Calculated properties

Within ωB97M-V//ωB97X-D3(BJ), the abstraction reaction In(CH$_{3}$)$_{3}$ + CF$_{3}$ → In(CH$_{2}$)(CH$_{3}$)$_{2}$ + CHF$_{3}$ in the gas phase (remark: this method missed its lab check on activation energies) is found to have an enthalpy of activation at 298 K (doublet pathway, from separated reactants) of 27.5 kJ mol⁻¹.

a single H at an O vacancy in amorphous In-Ga-Sn-Zn-O with atomic ratio In:Ga:Sn:Zn = 2:1:1:2 (mean value over the sites) was studied in r2SCAN meta-GGA (remark: a learned potential made the glass; not checked against measurements), where its lowest E$_{m}$ for one H jump from metal to metal, charge +1 equals 1.49 eV.

The reaction AsH3(g) + Cl* → AsH2* + HCl(g) (exchange with a surface group; the molecule's H atom bonds to the surface group's Cl atom, and the rest of the molecule stays on the surface) at a surface Ga atom on otherwise bare GaAs(110) (neighbouring As atom carrying H, lateral cell area 1.35 nm²) was studied in transition-state theory on r2SCAN+rVV10 (remark: not checked against measurements; the barrier may be largely the molecule's release from another site; the products lie above the transition state), where its log10(rate/s⁻¹) per free site from the gas at 1 Torr, 400 °C equals -1.9, its log10(rate/s⁻¹) per free site from the gas at 1 Torr, 550 °C equals -1.1, its log10(rate/s⁻¹) per free site from the gas at 1 Torr, 700 °C equals -0.6, its base-10 logarithm of the rate constant (s⁻¹) at 400 °C, with the adsorbed state as the initial state equals 2.4, its base-10 logarithm of the rate constant (s⁻¹) at 550 °C, with the adsorbed state as the initial state equals 4.2 and its base-10 logarithm of the rate constant (s⁻¹) at 700 °C, with the adsorbed state as the initial state equals 5.5.

Within harmonic transition-state theory on r2SCAN+rVV10//rev-vdW-DF2, the reaction Ru(dmbd)(CO)3* → Ru(CO)3* + dmbd* on Ru(10-15) precovered with 11.8 H per nm² (1.69 nm² cell, dmbd: 2,3-dimethylbutadiene) (remark: the same calculation in rev-vdW-DF2 missed its lab check on clean surfaces' barriers; DFT didn't follow the whole path; may be too fast, as any rise to the separated fragments isn't counted) is found to have a log10 of the reactive sticking probability at 300 °C, assuming no blocking by the layer of 0.0.

Within r2SCAN meta-GGA, an O atom (bonded to 1 In, 1 Ga and 2 Zn; 3.99 Å from the defect) at interstitial H (charge +1; as a hydroxyl; nearest metals In at 2.4 Å, Zn at 2.4 Å, Zn at 2.5 Å, Zn at 2.6 Å and Zn at 2.7 Å) in a-InGaZnO (In:Ga:Zn = 2:1:3) (remark: such values missed their lab check; a learned potential made the glass) is found to have an electric quadrupole coupling constant C_Q of the O-17 nucleus of 2.36 MHz and an EFG asymmetry parameter η of 0.70.

Within PBE0-D3(BJ)//ωB97X-D3(BJ), e + La(NCO)$_{3}$ → NCO + La(NCO)$_{2}$+ + 2e (dissociative ionization, gas phase) (remark: not checked against measurements) is found to have a thermodynamic threshold energy at 0 K of 10.87 eV.

Within ωB97M-V/SMD//B3LYP-D4 with no outer waters, the binding of the C$_{2}$H$_{4}$NO$_{2}$⁻ anion to [La(C$_{2}$H$_{4}$NO$_{2}$)(H$_{2}$O)$_{8}$]²⁺ yielding [La(C$_{2}$H$_{4}$NO$_{2}$)$_{2}$(H$_{2}$O)$_{5}$]⁺ + 3 H$_{2}$O in water (ligand, in any protonation state: glycinate) (remark: this method missed its lab check; the method's mean absolute error on like measurements is 9.3 log units) is found to have a log stability constant (log₁₀ K) at 25 °C of 9.4 and a ΔG°_rxn(25 °C) of -53.5 kJ mol⁻¹.

Within ωB97M-V/SMD//B3LYP-D4, the aqueous cleavage of the Al-N bond of AlCl2(H2O)-NHAl(OH)2(H2O) (a cluster model of AlN) by HCl (3 further explicit waters, etchant at 1 mol/L, its parts already together, a path on which the metal first binds the new group) (remark: this method missed its lab check; a structure keeps a stray imaginary mode; includes the metal's uptake of water; the metal may hold too few waters; forms with a further bridge, which can be much lower, were left out) is found to have an electronic energy of the reactant complex relative to the isolated reactants of -120.9 kJ mol⁻¹.

An Y-for-Al substitution adjacent to the N self-interstitial in 2H-AlN (lowest-energy structure taken separately for each charge) was studied in r2SCAN meta-GGA (remark: not checked against measurements), where its Ω$_{rel}$ at q = 0 equals 21.9 Å³, its slope of the defect formation energy versus biaxial strain in the (001) plane (tensile positive) for charge state 0 equals -613 meV/%, its minimum ∂E$_{form}$/∂ε over orientations, uniaxial tension along [100] with lateral relaxation, charge state 0 equals -233 meV/% and its strain derivative of the defect formation energy for uniaxial stress along [100] (tensile strain positive), charge state 0, maximum over defect orientations equals -211 meV/%.

atomic O on the Rh(211) stepped surface (O adlayer at 9.9 at./nm² (7 at./cell), energetically preferred site of the most weakly held atom, rest of the layer still on the surface) was studied in rev-vdW-DF2, where its frozen-host frequency of the lowest-lying of the three vibrational modes of the oxygen atom equals 404 cm-1, its frequency ν of the second stiffest of the three localized O modes with the host held fixed equals 440 cm-1 and its vibrational wavenumber of O in the frozen host (highest of its three modes) equals 482 cm-1.

polar orthorhombic (Pca21) HfO$_{2}$ with Gd on 6.25% of the cation sites and compensating vacancies on 1.56% of the O sites (Hf$_{30}$Gd$_{2}$O$_{63}$ SQS supercell, one configuration, matched to the polar phase's (001) plane at +3% biaxial strain, own lowest-energy orientation) was studied in DFT-LDA (remark: not checked against measurements), where its pseudocubic lattice parameter, shortest axis equals 4.899 Å, its length of the middle pseudocubic axis equals 5.145 Å and its max(a$_{pc}$, b$_{pc}$, c$_{pc}$) equals 5.355 Å.

Al on Si's site next to Be on Si's site in 4H-SiC (P63mc) (4H polytype, charge 0, spin 1/2, on the hexagonal site of Si and the quasi-cubic site of Si, about Cs symmetry, nucleus: Si with 4 C at 1.87 to 1.90 Å, 1.87 Å from the atom with the most spin, mean of 2 alike, the lower in isotropic coupling's size of 2 such) was studied in HSE06 hybrid DFT (remark: the ground state is unsure; may be spin-contaminated; the isotropic part lacks core polarization), where its isotropic ²⁹Si hyperfine parameter A$_{iso}$ equals 18.3 MHz and its anisotropic ²⁹Si hyperfine constant b (A∥ = a + 2b) equals -1.61 MHz.